crystal	space group	case	method	remark	surface energy [J/m²]
HfTi2N3	P-3m1	(10-10) slab, t_film = 7.9 Å	PET-MAD-S 1.6 (machine-learned potential)	-	2.84
HgZnSeTe	R3m	(11-20) slab, t_film = 4.4 Å	CHGNet 0.3.0 (machine-learned potential)	-	0.07
CuAl3	Pm-3m	(111) slab, t_film = 4.5 Å	r²SCAN+rVV10	doubtful: it includes the strain energy of another functional's geometry	1.05
SrCaPBr	P4/mmm	(110) surface, 6.1 Å film	PBEsol+D3(BJ)	doubtful: it includes the strain energy of another functional's geometry	0.57
Ca2N	R-3m	(11-20) slab, t_film = 3.6 Å	WC	doubtful: it includes the strain energy of another functional's geometry	0.67
Cd2SSe	P3m1	(11-20) slab, t_film = 8.4 Å	AM05	-	0.29
LaYO3	P3m1	(11-20) slab, t_film = 3.8 Å	PW91	doubtful: it includes the strain energy of another functional's geometry	1.02
NiSi	Pmmn	(001) slab, t_film = 4.7 Å	DFT-PBEsol	-	1.94